Relaxed structures from a DFT study of interstitial C at the 30° Shockley partial in C (Fd-3m)

They can include metastable forms and reference structures, such as a clean host or a free molecule. Learned potentials proposed many of the starting structures, and made any amorphous part.

The defect in the dipole's cell (C577, charge +1, net moment 1 μB), relaxed in r2SCAN:
577
Lattice="13.4648 -12.3769 0.6472 12.7765 12.3769 -0.4994 0 0 10.0687" pbc="T T T"
C 7.855 5.912 -0.188
C 10.814 3.849 -0.062
C 16.62 4.382 -0.067
C 12.256 5.906 -0.06
C 16.61 5.914 -0.082
C 9.328 6.421 -0.123
C 13.71 6.42 -0.053
C 18.054 6.434 -0.122
C 9.342 7.97 -0.118
C 10.815 8.482 -0.058
C 9.403 1.781 -0.026
C 13.776 1.798 0.015
C 10.849 2.307 -0.019
C 15.212 2.319 -0.004
C 15.181 3.859 -0.039
C 12.267 4.365 -0.047
C 13.719 7.96 -0.042
C 15.169 8.47 -0.047
C 10.855 10.029 -0.017
C 15.193 10.009 -0.013
C 12.328 10.545 0.019
C 8.116 -0.293 0.133
C 12.399 -0.263 0.087
C 9.509 0.236 0.076
C 13.832 0.254 0.069
C 8.142 -1.853 0.207
C 6.736 -3.94 0.315
C 6.735 -2.454 0.304
C 19.822 -2.301 0.316
C 21.557 -0.526 0.281
C 5.279 -4.427 0.377
C 19.837 -3.86 0.357
C 21.353 -1.928 0.407
C 3.851 -1.86 0.465
C 3.885 -0.282 0.557
C 2.504 0.25 0.619
C 2.629 1.815 0.738
C 25.875 -0.262 0.757
C 24.451 0.274 0.781
C 4.13 2.315 0.8
C 4.161 3.861 0.86
C 21.672 2.394 1.029
C 21.685 3.92 1.019
C 5.643 4.355 0.972
C 7.119 6.44 1.034
C 8.607 3.84 1.132
C 18.786 4.418 1.125
C 18.781 5.936 1.114
C 6.026 -0.436 1.199
C 7.183 1.743 1.151
C 20.217 1.952 1.183
C 8.639 2.293 1.183
C 17.374 2.341 1.221
C 13.003 3.852 1.223
C 17.35 3.88 1.182
C 10.07 4.361 1.172
C 14.449 4.369 1.216
C 10.062 5.909 1.156
C 14.437 5.907 1.203
C 11.525 6.422 1.19
C 15.884 6.423 1.187
C 11.536 7.968 1.203
C 15.888 7.955 1.193
C 12.999 8.479 1.224
C 14.576 -0.258 1.337
C 7.347 0.202 1.35
C 11.659 0.25 1.334
C 16.006 0.265 1.317
C 11.594 1.793 1.266
C 15.948 1.809 1.259
C 13.037 2.311 1.26
C 13.033 10.023 1.265
C 14.491 10.537 1.271
C 11.749 -10.535 1.384
C 13.208 -10.025 1.386
C 13.241 -8.482 1.43
C 14.704 -7.974 1.445
C 13.236 -3.859 1.442
C 13.201 -2.319 1.409
C 10.289 -1.815 1.419
C 14.644 -1.802 1.401
C 10.228 -0.273 1.36
C 18.855 -0.215 1.382
C 21.301 0.1 1.386
C 10.355 -7.954 1.477
C 10.355 -6.422 1.484
C 14.713 -6.43 1.464
C 11.803 -5.91 1.463
C 16.177 -5.921 1.494
C 11.789 -4.373 1.453
C 16.167 -4.374 1.484
C 8.887 -3.88 1.499
C 17.63 -3.855 1.521
C 8.861 -2.344 1.465
C 17.599 -2.307 1.478
C 6.009 -1.908 1.55
C 19.065 -1.759 1.51
C 19.116 -6.456 1.612
C 7.456 -5.932 1.566
C 7.45 -4.413 1.559
C 20.588 -4.369 1.671
C 4.557 -3.915 1.657
C 4.572 -2.392 1.67
C 22.071 -3.871 1.771
C 22.101 -2.313 1.807
C 4.737 0.213 1.79
C 20.07 0.484 1.779
C 23.586 -1.801 1.887
C 1.783 -0.271 1.857
C 0.364 0.261 1.892
C 23.702 -0.222 2.027
C 4.865 1.764 2.055
C 22.354 0.434 2.259
C 22.401 1.95 2.273
C 6.386 2.246 2.299
C 6.385 3.821 2.28
C 7.858 4.352 2.349
C 20.957 4.437 2.31
C 7.855 5.916 2.329
C 19.484 2.487 2.425
C 19.494 3.963 2.379
C 16.61 5.916 2.435
C 9.326 6.429 2.392
C 18.055 6.436 2.395
C 9.337 7.986 2.404
C 9.394 1.779 2.493
C 13.777 1.799 2.532
C 18.077 1.858 2.493
C 10.846 2.305 2.499
C 15.212 2.32 2.514
C 10.812 3.848 2.455
C 15.181 3.86 2.478
C 12.266 4.365 2.469
C 16.621 4.384 2.45
C 12.256 5.907 2.455
C 13.711 6.421 2.463
C 13.72 7.962 2.474
C 10.81 8.492 2.456
C 15.174 8.473 2.468
C 10.841 10.041 2.502
C 15.205 10.015 2.501
C 12.319 10.549 2.535
C 13.914 -10.548 2.628
C 12.405 -0.262 2.603
C 16.701 -0.246 2.613
C 9.469 0.238 2.606
C 13.836 0.256 2.586
C 18.073 0.281 2.585
C 11.061 -9.98 2.691
C 15.387 -10.035 2.652
C 11.079 -8.453 2.718
C 15.425 -8.492 2.704
C 12.527 -7.955 2.702
C 12.532 -6.42 2.717
C 13.985 -5.912 2.719
C 9.618 -4.383 2.745
C 13.971 -4.372 2.71
C 11.058 -3.863 2.712
C 15.424 -3.859 2.722
C 11.026 -2.324 2.679
C 15.386 -2.319 2.685
C 8.12 -1.835 2.728
C 12.462 -1.805 2.656
C 16.83 -1.793 2.694
C 8.025 -0.301 2.66
C 16.9 -7.99 2.752
C 8.183 -6.428 2.803
C 16.911 -6.438 2.77
C 9.629 -5.912 2.758
C 18.382 -5.927 2.835
C 18.379 -4.362 2.819
C 6.716 -3.896 2.836
C 6.702 -2.352 2.824
C 5.276 -4.417 2.894
C 19.856 -3.832 2.883
C 19.853 -2.253 2.865
C 3.886 -1.859 2.978
C 21.381 -1.755 3.08
C 3.991 -0.302 3.06
C 2.553 0.246 3.116
C 2.642 1.81 3.249
C 25.866 -0.26 3.278
C 24.448 0.28 3.317
C 20.197 0.488 3.326
C 4.136 2.308 3.312
C 21.55 -0.17 3.425
C 4.165 3.859 3.373
C 21.668 2.447 3.545
C 5.645 4.355 3.487
C 20.232 1.961 3.619
C 8.604 3.837 3.649
C 21.682 3.949 3.551
C 18.778 5.943 3.643
C 7.12 6.443 3.55
C 7.162 1.736 3.678
C 8.632 2.286 3.702
C 17.362 2.348 3.749
C 13.003 3.852 3.739
C 17.344 3.886 3.709
C 10.069 4.36 3.687
C 14.448 4.37 3.733
C 18.779 4.43 3.66
C 10.061 5.909 3.67
C 14.437 5.907 3.72
C 11.526 6.422 3.703
C 15.883 6.422 3.704
C 11.538 7.968 3.716
C 15.887 7.953 3.711
C 13.002 8.478 3.738
C 18.918 -0.198 3.829
C 11.662 0.25 3.843
C 11.595 1.793 3.781
C 15.939 1.812 3.786
C 13.037 2.312 3.776
C 13.036 10.022 3.776
C 14.496 10.537 3.782
C 11.754 -10.527 3.913
C 13.211 -10.021 3.907
C 13.242 -8.478 3.949
C 13.199 -2.318 3.928
C 10.29 -1.815 3.93
C 14.64 -1.801 3.922
C 10.235 -0.271 3.868
C 14.566 -0.257 3.868
C 7.272 0.2 3.934
C 15.986 0.265 3.851
C 14.704 -7.971 3.963
C 10.355 -7.94 4
C 10.357 -6.415 4.005
C 14.714 -6.428 3.982
C 11.804 -5.906 3.982
C 16.178 -5.918 4.011
C 11.79 -4.371 3.971
C 16.168 -4.37 4.001
C 8.887 -3.879 4.011
C 13.235 -3.858 3.96
C 17.633 -3.848 4.039
C 8.863 -2.344 3.977
C 17.601 -2.297 3.996
C 19.069 -1.741 4.025
C 19.118 -6.454 4.128
C 7.454 -5.928 4.079
C 7.45 -4.412 4.068
C 20.593 -4.364 4.189
C 4.552 -3.918 4.18
C 4.563 -2.399 4.206
C 5.984 -1.906 4.16
C 22.073 -3.866 4.293
C 22.105 -2.311 4.348
C 23.6 -1.811 4.421
C 1.798 -0.272 4.359
C 4.661 0.219 4.372
C 0.379 0.259 4.394
C 5.972 -0.434 4.521
C 23.696 -0.244 4.565
C 4.845 1.773 4.583
C 22.256 0.313 4.67
C 22.358 1.877 4.746
C 6.378 2.257 4.819
C 6.382 3.824 4.798
C 20.956 4.438 4.831
C 7.856 5.913 4.844
C 19.523 2.385 4.921
C 19.512 3.92 4.897
C 7.857 4.351 4.865
C 9.329 6.423 4.906
C 18.052 6.439 4.916
C 9.342 7.975 4.916
C 9.403 1.78 5.008
C 18.108 1.841 5.001
C 10.849 2.307 5.014
C 15.207 2.321 5.034
C 10.814 3.847 4.97
C 15.178 3.861 4.997
C 12.268 4.365 4.985
C 16.617 4.386 4.97
C 12.257 5.906 4.971
C 16.608 5.917 4.954
C 13.711 6.42 4.979
C 13.72 7.959 4.99
C 10.819 8.482 4.971
C 15.17 8.47 4.985
C 10.861 10.026 5.017
C 15.195 10.009 5.019
C 12.335 10.543 5.049
C 13.922 -10.549 5.141
C 12.397 -0.263 5.123
C 16.753 -0.244 5.115
C 9.509 0.236 5.11
C 13.827 0.255 5.107
C 18.186 0.299 5.076
C 13.773 1.799 5.051
C 11.041 -10.008 5.201
C 15.393 -10.037 5.166
C 11.069 -8.468 5.235
C 15.427 -8.493 5.219
C 12.523 -7.962 5.22
C 12.53 -6.423 5.234
C 13.984 -5.913 5.236
C 13.972 -4.372 5.228
C 11.056 -3.862 5.23
C 15.426 -3.858 5.239
C 11.023 -2.323 5.197
C 15.389 -2.315 5.202
C 8.142 -1.853 5.241
C 12.458 -1.805 5.175
C 16.839 -1.789 5.209
C 8.117 -0.293 5.167
C 16.901 -7.991 5.267
C 8.179 -6.422 5.326
C 16.912 -6.439 5.286
C 9.627 -5.91 5.278
C 9.615 -4.38 5.264
C 18.379 -4.364 5.334
C 6.735 -2.453 5.338
C 18.382 -5.928 5.351
C 5.278 -4.425 5.412
C 6.735 -3.938 5.351
C 19.853 -3.834 5.399
C 19.85 -2.255 5.383
C 3.853 -1.86 5.497
C 21.376 -1.774 5.607
C 3.888 -0.282 5.588
C 2.51 0.25 5.649
C 25.89 -0.265 5.781
C 24.476 0.266 5.814
C 2.633 1.815 5.771
C 4.131 2.315 5.834
C 21.508 -0.215 5.894
C 4.162 3.861 5.893
C 21.668 2.402 6.046
C 5.644 4.354 6.005
C 21.682 3.924 6.059
C 7.12 6.437 6.065
C 6.026 -0.436 6.234
C 7.183 1.743 6.185
C 20.229 1.916 6.174
C 8.639 2.291 6.217
C 8.608 3.837 6.165
C 17.349 3.882 6.221
C 10.072 4.357 6.202
C 18.783 4.423 6.167
C 10.065 5.9 6.185
C 14.437 5.907 6.238
C 18.78 5.939 6.155
C 11.529 6.417 6.22
C 15.884 6.423 6.223
C 11.543 7.959 6.232
C 15.889 7.955 6.228
C 11.594 1.793 6.301
C 15.947 1.811 6.297
C 13.036 2.312 6.295
C 17.372 2.344 6.258
C 13.003 3.852 6.258
C 14.448 4.37 6.252
C 13.005 8.475 6.255
C 13.043 10.017 6.294
C 14.498 10.535 6.302
C 11.759 -10.539 6.418
C 13.213 -10.026 6.418
C 13.2 -2.318 6.445
C 14.642 -1.801 6.437
C 10.228 -0.272 6.396
C 14.575 -0.257 6.377
C 18.889 -0.208 6.366
C 7.347 0.202 6.384
C 11.658 0.25 6.37
C 16.004 0.266 6.356
C 13.243 -8.482 6.464
C 10.353 -7.952 6.514
C 14.705 -7.974 6.479
C 10.355 -6.421 6.522
C 14.714 -6.43 6.498
C 11.803 -5.91 6.498
C 16.177 -5.921 6.528
C 11.789 -4.373 6.488
C 16.167 -4.373 6.518
C 8.886 -3.879 6.535
C 13.235 -3.859 6.477
C 8.861 -2.343 6.501
C 17.597 -2.304 6.511
C 10.288 -1.815 6.454
C 19.055 -1.756 6.54
C 20.213 0.436 6.496
C 19.117 -6.457 6.645
C 7.454 -5.928 6.606
C 7.45 -4.411 6.597
C 17.63 -3.853 6.555
C 6.009 -1.908 6.584
C 20.595 -4.376 6.7
C 4.556 -3.914 6.693
C 4.572 -2.392 6.705
C 22.082 -3.888 6.8
C 22.118 -2.344 6.843
C 4.738 0.213 6.824
C 23.623 -1.832 6.923
C 1.794 -0.273 6.886
C 0.384 0.257 6.917
C 23.758 -0.264 7.038
C 22.375 0.271 7.082
C 4.865 1.763 7.089
C 22.398 1.854 7.231
C 6.385 2.244 7.333
C 6.384 3.818 7.314
C 20.96 4.426 7.342
C 19.508 2.448 7.424
C 19.504 3.938 7.409
C 7.858 4.347 7.382
C 7.856 5.906 7.36
C 9.333 6.41 7.418
C 18.056 6.435 7.433
C 9.349 7.947 7.422
C 9.394 1.779 7.528
C 18.1 1.847 7.516
C 10.846 2.305 7.534
C 15.214 2.319 7.55
C 10.812 3.847 7.489
C 15.182 3.859 7.514
C 12.267 4.364 7.504
C 16.622 4.382 7.486
C 12.257 5.905 7.49
C 16.611 5.915 7.471
C 13.712 6.42 7.498
C 13.722 7.961 7.509
C 10.823 8.47 7.485
C 15.175 8.473 7.503
C 10.869 10.011 7.527
C 15.207 10.014 7.536
C 12.406 -0.262 7.639
C 16.733 -0.245 7.638
C 9.469 0.238 7.641
C 13.838 0.256 7.622
C 18.129 0.284 7.587
C 13.779 1.799 7.568
C 12.339 10.537 7.564
C 13.922 -10.551 7.659
C 11.056 -10.015 7.705
C 15.39 -10.036 7.685
C 11.074 -8.474 7.747
C 15.426 -8.493 7.737
C 12.524 -7.965 7.735
C 13.971 -4.373 7.744
C 11.058 -3.863 7.747
C 11.026 -2.325 7.714
C 15.388 -2.317 7.719
C 12.462 -1.805 7.691
C 16.835 -1.792 7.725
C 8.025 -0.301 7.695
C 16.9 -7.991 7.785
C 8.184 -6.433 7.84
C 12.53 -6.425 7.75
C 16.91 -6.44 7.804
C 9.629 -5.915 7.793
C 13.984 -5.914 7.753
C 9.618 -4.384 7.781
C 18.378 -4.37 7.849
C 15.425 -3.86 7.755
C 8.119 -1.834 7.763
C 18.381 -5.932 7.867
C 5.276 -4.417 7.931
C 6.716 -3.896 7.872
C 19.855 -3.848 7.908
C 6.701 -2.352 7.86
C 19.859 -2.279 7.883
C 3.887 -1.859 8.014
C 21.409 -1.82 8.072
C 3.992 -0.302 8.095
C 21.623 -0.254 8.247
C 2.554 0.245 8.151
C 20.295 0.414 8.202
C 25.897 -0.269 8.296
C 24.496 0.257 8.317
C 2.642 1.809 8.283
C 4.135 2.307 8.347
C 4.163 3.857 8.408
C 21.688 2.384 8.538
C 5.643 4.351 8.521
C 20.271 1.886 8.596
C 21.691 3.911 8.568
C 7.117 6.43 8.581
C 7.161 1.736 8.713
C 8.632 2.286 8.737
C 8.603 3.836 8.685
C 17.352 3.877 8.741
C 10.07 4.358 8.723
C 18.789 4.411 8.688
C 10.063 5.903 8.706
C 18.783 5.933 8.676
C 11.527 6.419 8.741
C 15.883 6.421 8.739
C 15.887 7.953 8.747
C 18.987 -0.221 8.816
C 11.596 1.793 8.816
C 15.951 1.808 8.818
C 13.038 2.311 8.811
C 17.379 2.338 8.777
C 13.004 3.852 8.775
C 14.449 4.369 8.769
C 14.437 5.907 8.755
C 11.541 7.962 8.753
C 13.003 8.476 8.775
C 13.04 10.02 8.813
C 14.497 10.536 8.819
C 11.761 -10.546 8.931
C 13.212 -10.027 8.936
C 10.235 -0.271 8.903
C 14.578 -0.258 8.9
C 11.662 0.25 8.878
C 16.009 0.263 8.88
C 13.242 -8.484 8.981
C 10.355 -7.957 9.027
C 14.704 -7.974 8.997
C 10.356 -6.424 9.037
C 14.713 -6.43 9.016
C 11.803 -5.912 9.015
C 16.177 -5.921 9.045
C 11.789 -4.374 9.005
C 16.168 -4.373 9.034
C 8.887 -3.881 9.045
C 13.235 -3.859 8.994
C 8.863 -2.344 9.012
C 13.201 -2.319 8.962
C 17.603 -2.303 9.021
C 10.29 -1.815 8.965
C 14.644 -1.802 8.956
C 19.075 -1.764 9.038
C 7.271 0.2 8.969
C 7.456 -5.934 9.112
C 7.451 -4.415 9.102
C 17.632 -3.855 9.069
C 19.115 -6.462 9.161
C 20.589 -4.39 9.214
C 4.552 -3.918 9.215
C 4.562 -2.399 9.241
C 5.983 -1.905 9.195
C 22.088 -3.926 9.296
C 22.123 -2.423 9.308
C 23.63 -1.851 9.428
C 1.797 -0.273 9.399
C 4.659 0.218 9.409
C 0.378 0.258 9.431
C 23.774 -0.281 9.527
C 22.388 0.232 9.488
C 5.971 -0.434 9.558
C 4.844 1.773 9.618
C 22.378 1.822 9.748
C 6.381 3.823 9.833
C 6.378 2.257 9.854
C 19.541 2.337 9.945
C 19.526 3.894 9.921
C 7.857 4.351 9.901
C 20.964 4.416 9.854
C 18.123 1.826 10.031
C 16.777 -0.249 10.143
C 18.23 0.295 10.104
C 13.919 -10.551 10.175
C 11.043 -10.025 10.224
C 15.39 -10.038 10.201
C 11.023 -2.324 10.231
C 15.394 -2.315 10.235
C 12.459 -1.806 10.208
C 16.848 -1.791 10.24
C 11.067 -8.478 10.263
C 15.425 -8.495 10.253
C 12.521 -7.968 10.252
C 16.899 -7.994 10.302
C 12.528 -6.426 10.267
C 16.909 -6.443 10.321
C 9.628 -5.916 10.309
C 13.984 -5.915 10.27
C 9.615 -4.384 10.297
C 13.972 -4.373 10.261
C 11.056 -3.864 10.264
C 15.427 -3.859 10.272
C 8.182 -6.434 10.354
C 18.378 -5.936 10.384
C 18.371 -4.378 10.367
